Calculated properties

Calculations on a 2D slab of CdI₂ (P3̄m1) (number of layers: 4) with HISS+SOC yield an ionization energy of 6.95 eV. With GGA-PBEsol, we obtain for a neutral O vacancy (site 2 of 2) in MnZnTi2O6 (R3) (40-atom cell, from the pure elements) a formation energy of 5.39 eV. With HSE, we obtain for the (100) surface plane of CuNi (Pnma) (7.0 Å thick film) a calculated band gap of 0.00 eV. With HSE, we obtain for a substitutional selenium impurity at the sulfur site in In₂CuAsS₂ (I4̄m2) (1/10 substitution) a substitution energy of 0.04 eV. Calculations on Sr3Pd2Sn3 (C2/m) with GGA-PBEsol (remark: without LO-TO splitting) yield a highest zone-center phonon of 202 cm⁻¹. Calculations on ScO₂ (C2/m) with TASK yield a calculated widest gap near the Fermi level of 4.511 eV and a calculated gap between filled and empty levels of 4.511 eV. Calculations on the (100) surface of Mg2V3O8 (C2/m) (9.8 Å film) with GGA-PBEsol yield an electron affinity of 2.88 eV. With r²SCAN, we obtain for the (101) surface plane of Pb₂AlHf₅ (I4/mcm) (9.8 Å thick film) a density of states within about 0.2 eV of the Fermi level of 0.907 states/eV per atom. Calculations on the (11-20) surface of Zr2B (R3m) (9.5 Å film) with HSE yield a calculated band gap of 0.00 eV. Calculations on SnPb₄STe₄ (Cm) with GGA-PBEsol yield a lattice constant a of 7.716 Å, a lattice constant b of 4.456 Å, a lattice constant c of 18.35 Å, a density of 7.922 g/cm³, a mean distance to the nearest neighbour of 3.118 Å and a β of the conventional cell of 98.06 °. Calculations on a neutral Pb vacancy in Pb2GeBr6 (P-31m) (27-atom cell) with MS-PBEl yield a calculated widest gap near the Fermi level of 2.371 eV and a calculated gap between filled and empty levels of 0.000 eV. Calculations on Zn₂Cu₄Si₂Te₇Se (P1) with HSE yield a volume of 26.2 Å³ per atom. With PET-MAD-S 1.6 (machine-learned potential), we obtain for Au₃PtLa₄Ge₈ (Cm) a transverse speed of sound in a polycrystal of 1.655 km/s and an elastic Debye temperature of 198.2 K. Calculations on a substitutional arsenic impurity at the tellurium site (site 2 of 4) in MoWS₂Te₂ (Pm) (1/8 substitution) with HSE (remark: doubtful: it includes the strain energy of another functional's geometry) yield a substitution energy of 0.86 eV. Calculations on a substitutional chlorine impurity at the phosphorus site in zinc-blende GaP (1/16 substitution) with r²SCAN yield a lattice constant a of 5.478 Å, a mean distance from the doped site to its 4 nearest neighbours of 2.651 Å and a change in volume per atom of 1.450 %. Calculations on Cu₁₂Sc₁₃BO₂₆ (R3̄) with HSE yield a calculated widest gap near the Fermi level of 3.469 eV and a calculated gap between filled and empty levels of 0.000 eV.